First-principles data

CdZn3S4 [P-43m] | r2SCAN+rVV10 (remark: no self-trapped carrier was found) | self-trapping energy for holes 0.00 eV
CuAlSeS [I2₁2₁2₁] | r2SCAN+rVV10 (remark: no self-trapped carrier was found) | self-trapping energy for holes 0.00 eV
CaNb₂O₄ [Pbcm] | DFT-r2SCAN (remark: no self-trapped carrier was found) | self-trapping energy for holes 0.00 eV
MgB₉N [R3̄m] | DFT-r2SCAN (remark: no self-trapped carrier was found) | self-trapping energy for holes 0.00 eV
AgZnGaTe3 [P-4] | r2SCAN+rVV10 (remark: no self-trapped carrier was found) | self-trapping energy for holes 0.00 eV
MgS [F-43m] | DFT-r2SCAN | self-trapping energy for holes 0.22 eV | separation between the STH level and the top of the valence band 0.94 eV
baddeleyite-type HfO₂ | DFT-r2SCAN | self-trapping energy for holes 0.407 eV | separation between the STH level and the top of the valence band 1.36 eV
SiCCl₃F₃ [P2₁/c] | r2SCAN+rVV10 | self-trapping energy for holes 0.593 eV | separation between the STH level and the top of the valence band 1.55 eV
TlScS₂ [R3̄m] | DFT-r2SCAN (remark: no self-trapped carrier was found) | self-trapping energy for holes 0.00 eV
Sc2GeO5 [C2/c] | DFT-r2SCAN | self-trapping energy for holes 1.053 eV | separation between the STH level and the top of the valence band 2.47 eV
TmYO₂(O₂) [Cm] | DFT-r2SCAN | self-trapping energy for holes 0.839 eV | separation between the STH level and the top of the valence band 2.09 eV
Sc₃AlO₆ [Ia3̄] | DFT-r2SCAN | self-trapping energy for holes 0.483 eV | separation between the STH level and the top of the valence band 1.57 eV